* Ti5Rh4Pd in P4/mmm, (101) surface, 11.5 Å film: SOGGA (remark: doubtful: it includes the strain energy of another functional's geometry) γ$_{surf}$ 2.48 J/m²
* RhPd4Zn5 in P4/mmm, (101) surface, 11.9 Å film: PET-OMAD-S (machine-learned potential) γ$_{surf}$ 1.87 J/m²
* tetragonal Ti-Nb-Fe compound Ti$_3$NbFe$_2$(110) surface in P4/mmm, tetragonal, 6.2 Å film: HSE06 (remark: doubtful: it includes the strain energy of another functional's geometry) γ$_{surf}$ 2.69 J/m²
* rhombohedral scandium tantalum oxide Sc$_6$TaO$_{12}$(11$\bar{2}$0) surface in R$\bar{3}$, rhombohedral, 9.2 Å film: PBEsol (remark: doubtful: the cells may differ in a second way, such as a distortion that only some of them made, so their differences needn't come from the stated change) γ$_{surf}$ 1.07 J/m²
* monoclinic V-Mo compound V$_4$Mo$_5$(110) surface in C2/m, monoclinic, 11.2 Å film: HSE06 (remark: doubtful: it includes the strain energy of another functional's geometry) γ$_{surf}$ 3.35 J/m²
* AuIn8Bi2 in C2/m, (100) surface, 8.5 Å film: r2SCAN (remark: doubtful: it includes the strain energy of another functional's geometry) γ$_{surf}$ 0.35 J/m²
* Sr3ZnIn in Cmcm, (001) surface, 8.5 Å film: r2SCAN+D3(BJ)-ATM+SOC (remark: doubtful: it includes the strain energy of another functional's geometry) γ$_{surf}$ 0.61 J/m²
* Co3AgCu3 in R3m, (11-20) surface, 3.8 Å film: r2SCAN γ$_{surf}$ 1.80 J/m²
* tetragonal Sr$_2$NiO$_3$Cl(100) surface in P4/nmm, tetragonal, 7.6 Å film: PBEsol γ$_{surf}$ 0.81 J/m²
* hexagonal Ca$_3$Ag$_3$AsSb$_2$(10$\bar{1}$0) surface in P$\bar{6}$2m, hexagonal, 12.7 Å film: HSE06 (remark: doubtful: it includes the strain energy of another functional's geometry) γ$_{surf}$ 0.82 J/m²
* tetragonal calcium cobalt nickel germanide CaCoNiGe$_2$(100) surface in I$\bar{4}$m2, tetragonal, 4.0 Å film: PET-OMat-S (machine-learned potential) γ$_{surf}$ 1.13 J/m²
* orthorhombic indium gold antimonide InAu$_2$Sb(100) surface in Pmmn, orthorhombic, 6.6 Å film: PBEsol γ$_{surf}$ 0.76 J/m²
* orthorhombic scandium palladium phosphide ScPdP(001) surface in Pnma, orthorhombic, 7.4 Å film: PBEsol γ$_{surf}$ 1.99 J/m²
* tetragonal barium magnesium platinum germanide BaMgPtGe$_2$(100) surface in I$\bar{4}$m2, tetragonal, 4.4 Å film: PBEsol γ$_{surf}$ 0.77 J/m²
* trigonal barium zinc antimonide BaZn$_2$Sb$_2$(11$\bar{2}$0) surface in P$\bar{3}$m1, trigonal, 4.5 Å film: MACE-MPA-0 (machine-learned potential) γ$_{surf}$ 0.36 J/m²
* tetragonal copper indium selenide Cu$_3$InSe$_4$(100) surface in I$\bar{4}$2m, tetragonal, 14.0 Å film: r2SCAN γ$_{surf}$ 0.75 J/m²
* YMn2PN in Cmcm, (100) surface, 3.6 Å film: SOGGA (remark: doubtful: it includes the strain energy of another functional's geometry) γ$_{surf}$ 2.38 J/m²
* Ag2Se in Pnma, (010) surface, 7.2 Å film: PBEsol γ$_{surf}$ 0.50 J/m²
* orthorhombic sodium copper fluoride NaCuF$_3$(001) surface in Pnma, orthorhombic, 5.4 Å film: SevenNet-0+D3(BJ) (machine-learned potential) γ$_{surf}$ 0.45 J/m²
* monoclinic Co-Cu compound Co$_2$Cu$_5$(001) surface in C2/m, monoclinic, 7.6 Å film: HSE06 (remark: doubtful: it includes the strain energy of another functional's geometry) γ$_{surf}$ 1.69 J/m²
* monoclinic ruthenium indium oxide RuInO$_4$(001) surface in P2/c, monoclinic, 7.8 Å film: PBEsol (remark: not the ground state; doubtful) γ$_{surf}$ 1.21 J/m²
* tetragonal Sc-Ir-Zn compound Sc$_5$IrZn$_4$(110) surface in P4/mmm, tetragonal, 9.3 Å film: BEEF-vdW (remark: doubtful: it includes the strain energy of another functional's geometry) γ$_{surf}$ 1.34 J/m²
* monoclinic rubidium sodium manganese oxide Rb$_2$NaMnO$_4$(010) surface in P2$_1$/m, monoclinic, 11.9 Å film: CHGNet 0.3.0 (machine-learned potential) γ$_{surf}$ 0.24 J/m²
* tetragonal Pd-Ag compound Pd$_4$Ag$_5$(001) surface in I4/mmm, tetragonal, 6.0 Å film: HSE12s (remark: doubtful: it includes the strain energy of another functional's geometry) γ$_{surf}$ 1.09 J/m²